Calculated properties

Task: estimate the LAK on r²SCAN geometries result for a Ga atom (bonded to 4 O; 1.55 Å from the defect) at an O vacancy (charge +2; the missing O was bonded to 3 Ga; nearest metals Ga at 1.6 Å, Ga at 2.0 Å, Ga at 2.1 Å, Ga at 3.6 Å and Ga at 3.6 Å) in amorphous Ga$_{2}$O$_{3}$ (remark: such values missed their lab check; a learned potential made the glass; includes a lasting rearrangement of the glass).
Answer: nuclear quadrupole coupling constant C_Q of ⁷¹Ga -18.7 MHz

Q: What does DFT (r2SCAN) give for a Ga atom (bonded to 4 O at 1.82 to 1.91 Å) (the higher in coupling of 2 such) in a-In-Ga-O (cation ratio In:Ga = 1:2) (pristine, quenched model 3) (remark: such values missed their lab check; a learned potential made the glass; the sign means little, as η is near 1)?
A: The nuclear quadrupole coupling constant C_Q of ⁷¹Ga is 17.5 MHz and the electric field gradient asymmetry parameter is 0.93.

Q: What does DFT (r2SCAN) give for a Ga atom (neighbours O at 1.87, 1.90, 1.92, 1.95 and 2.09 Å; nearest metal Ga at 2.94 Å; 2.3 Å from the defect) at interstitial H (charge +1; as a hydroxyl; nearest metals Ga at 2.3 Å, Zn at 2.5 Å, Zn at 2.5 Å, Ga at 2.9 Å and Ga at 3.1 Å) in a-Ga-Zn-O (cation ratio Ga:Zn = 2:1) (remark: such values missed their lab check; a learned potential made the glass)?
A: The nuclear quadrupole coupling constant C_Q of ⁷¹Ga is 32.5 MHz and the electric field gradient asymmetry parameter is 0.43.

Q: What does DFT (r2SCAN) give for a Ga atom (bonded to 4 O; 3.59 Å from the defect) (the higher in coupling of 2 such) at an O vacancy holding one H (charge +1; as H on metal; the missing O was bonded to 3 Ga; nearest metals Ga at 1.9 Å, Ga at 2.1 Å, Ga at 2.4 Å, Ga at 3.4 Å and Ga at 3.6 Å) in a-In-Ga-O (cation ratio In:Ga = 1:5) (remark: such values missed their lab check; a learned potential made the glass; includes a lasting rearrangement of the glass)?
A: The nuclear quadrupole coupling constant C_Q of ⁷¹Ga is 24.1 MHz and the electric field gradient asymmetry parameter is 0.34.

Task: estimate the LAK on r²SCAN geometries result for a Ga atom (bonded to 4 O; 3.70 Å from the defect) at interstitial H (charge -1; as a hydroxyl; nearest metals Ga at 2.5 Å, Zn at 2.6 Å, Ga at 2.7 Å, Zn at 2.8 Å and Ga at 3.0 Å) in a-Ga-Zn-O (cation ratio Ga:Zn = 5:1) (remark: such values missed their lab check; a learned potential made the glass; metals trap two of the electrons).
Answer: nuclear quadrupole coupling constant C_Q of ⁷¹Ga -26.0 MHz